## ordered Hf₀.₇₅Zr₀.₂₅O₂ [Cmmm, No. 65]
GGA-PBEsol results
computed bandgap energy: 3.45 eV

## KLuSeTe [Pmm2, No. 25]
GGA-PBE results
computed bandgap energy: 1.80 eV